Computed values

clean Ge(100)-p(2×2) buckled-dimer surface after addition of 4.7 HF per nm², recoil ejection of H from the surface, H coordinated to 1 Ge of the surface, topmost atom 0.16 Å higher, H kicked straight out along the normal, lateral cell area 1.28 nm², 0 K | r²SCAN (remark: Bader's method divides the host's own bonds unreliably) | average QTAIM charge of the Ge atoms directly bonded to it before the impulse 0.95 e